First-principles data

Crystal; Space group; System; Functional; Remark; Result
anatase TiO2; -; substitutional P on the Ti site; DD-RSH-CAM; this method missed its lab check on levels; emission width at 300 K (hole capture at charge 0) 0.69 eV
MgO; Fm-3m; Fe on Mg's site; DD-RSH-CAM; this method missed its lab check on levels; emission width at 300 K (hole capture at charge 0) 0.80 eV
4H-SiC; P63mc; interstitial Ru; DD-RSH-CAM; "a lower state may be missing; this method missed its lab check on levels"; emission width at 300 K (hole capture at charge +1) 0.45 eV
ordered In0.75Al0.25As; P-43m, no. 215; substitutional Cr on the Al site, alloy with an ordered atomic arrangement; HSE06 hybrid DFT; this method missed its lab check on levels; emission width at 300 K (hole capture at charge -1) 0.21 eV